orthorhombic Sr$_{3}$CaCuAgSb$_{2}$ in Pmm2, #25 (superlattice, 1/1 stacking) was studied in MACE-MPA-0 (machine-learned potential), where its K$_{0}$ equals 31 GPa.
Within DFT (PBEsol), orthorhombic nickel aluminum boride Ni$_{2}$AlB$_{2}$ in Cmmm, #65 is found to have an average DOS within approximately ±0.4 eV of the Fermi level of 0.252 states/eV per atom.